First-principles data

Q: What does r2SCAN+rVV10 give for the reaction C6H5* + H2 → C6H6 + H* at a full inhibitor layer of benzenethiol (bound by PhSH → C6H5* + S* + ½ H2; 2.0 per nm²) on Mo(110) (clean surface) (1.54 nm² surface unit cell) (remark: this method missed its lab check on layers' densities and losses)?
A: The E(adsorbed products) − E(separated reactants) is -1.82 eV, the reaction energy to the fully separated products, referenced to the separated reactants is 0.65 eV and the by-product desorption energy is 2.48 eV.

Q: What does RPBE//rev-vdW-DF2 give for formation of cyclo[CH2CH2CH2CHCHCH]* and H* from cyclo[CH2CH2CH2CH2CHCH]* on the Ir(211) facet (remark: not checked against measurements)?
A: The ΔE_rxn (species adsorbed separately) is -0.82 eV.

Q: What does r2SCAN+rVV10 give for the reaction O-H* + HfCp(NMe2)3 → O-Hf(C5H5)(NMe2)2* + HNMe2 (HfCp(NMe2)3 = (cyclopentadienyl)tris(dimethylamido)hafnium) at a full inhibitor layer of pyrrole (bound by pyrrole + OH* → C4H4N* + H2O; 3.3 per nm²), less one molecule per cell, on a-HfO2 (6.7 OH/nm²) (1.19 nm² surface unit cell) (remark: not checked against measurements; a spectator ligand has slipped on or left its metal; one patch of a glass that a learned potential made)?
A: The E(adsorbed products) − E(separated reactants) is -0.40 eV.

Task: estimate the RPBE//rev-vdW-DF2 result for the reaction Mo(N(CH3)2)4(NH2)* → Mo(N(CH3)2)4(NH)* + H* on Mo/N-terminated β-Mo2N(001) (remark: this method puts whole depositions too far uphill).
Answer: ΔE_rxn (species adsorbed separately) -0.35 eV

Q: What does RPBE//rev-vdW-DF2 give for the reaction Si(CH3)(N(C(CH3)(NCH3))(CH3))* → SiN(C(CH3)(NCH3))(CH3)* + CH3* on Ru(0001) (remark: not checked against measurements)?
A: The ΔE_rxn (species adsorbed separately) is 0.60 eV.

Q: What does RPBE//rev-vdW-DF2 give for SiBr3N(CH3)2* → N(CH3)2* + SiBr3* on the Si-terminated C49-TiSi2(021) surface (a < c < b) (remark: not checked against measurements)?
A: The ΔE_rxn (species adsorbed separately) is -0.44 eV.

Q: What does optB88-vdW//rev-vdW-DF2 give for the reaction RhCl(CO)* → RhCl* + CO* on Rh(211) (remark: this method puts whole depositions too far uphill)?
A: The ΔE_rxn (species adsorbed separately) is -0.16 eV.

Q: What does optB88-vdW//r2SCAN+rVV10 give for the reaction Si-H* + SiCl4 → Si-SiCl3* + HCl on H–Si(110) (every top-layer Si singly H-terminated) (1.25 nm² surface unit cell) (remark: not checked against measurements)?
A: The E(adsorbed products) − E(separated reactants) is 0.34 eV, the reaction energy to the fully separated products, referenced to the separated reactants is 0.60 eV and the by-product desorption energy is 0.26 eV.

Task: estimate the rev-vdW-DF2//r2SCAN+rVV10 result for the reaction O-H* + HfCp2Me2 → O-Hf(C5H5)Me2* + CpH (HfCp2Me2 = bis(cyclopentadienyl)dimethylhafnium) on SiOCH model surface of methylated a-SiO2 (2.8 Si-CH3/nm², 1.4 OH/nm²) (1.45 nm² surface unit cell) (remark: not checked against measurements; one patch of a glass that a learned potential made; the slab may have a lower form).
Answer: E(adsorbed products) − E(separated reactants) -0.80 eV, reaction energy to the fully separated products, referenced to the separated reactants -0.40 eV and by-product desorption energy 0.39 eV

Task: estimate the RPBE//rev-vdW-DF2 result for the decomposition of chemisorbed or physisorbed CH3CH(CH3)NCH2 to surface-bound CH3CH(CH3)NCH and H on Al/Co-terminated CoAl(110) (remark: not checked against measurements).
Answer: ΔE_rxn (species adsorbed separately) -0.55 eV

Task: estimate the RPBE//rev-vdW-DF2 result for the elementary step AlCl2* + * → AlCl* + Cl* on Al3Ta(110) with Al termination (remark: this method puts whole depositions too far uphill).
Answer: ΔE_rxn (species adsorbed separately) 0.45 eV

Task: estimate the HSE06-D3(BJ)//r2SCAN+rVV10 result for the reaction C5H13O2Si* + H* → C3H8 + C2H6O2Si* at a full inhibitor layer of trimethoxy(propyl)silane (bound by Si(nPr)(OMe)3 + H* → SiC5H13O2* + CH4O; 2.0 per nm²) on a-TiO2 (4.1 OH/nm²) (1.46 nm² surface unit cell) (remark: r2SCAN+rVV10 missed its lab check on layers' densities and losses; one patch of a glass that a learned potential made; other bonds change too).
Answer: reaction energy to the adsorbed products 0.03 eV, reaction energy with products at infinite separation 0.34 eV and by-product desorption energy 0.31 eV